First-principles data

crystal  case  theory  remark  adsorption energy penalty vs. the clean surface (positive = weaker binding) [eV]
MoBr$_4$ on Zn-precovered Mo(110) (14.3 Zn/nm²)  periodic surface cell of 1.12 square nanometres  rev-vdW-DF2  this method missed its lab check on clean surfaces; an adsorbed state may be short-lived; it may split as it lands  4.03
Ru(PF$_3$) on O-precovered Ru(0001) (9.8 O/nm²)  periodic surface cell of 1.02 square nanometres  optB88-vdW//rev-vdW-DF2  the same calculation in rev-vdW-DF2 missed its lab check on clean surfaces; a bond is so stretched that an adsorbate may be little more than its pieces; a ligand is bound by another atom than usual  0.89
IrF$_6$ on Zn-precovered Ir(111) (15.5 Zn/nm²)  periodic surface cell of 1.03 square nanometres  RPBE//rev-vdW-DF2  the same calculation in rev-vdW-DF2 missed its lab check on clean surfaces; it binds differently on the clean surface  -0.92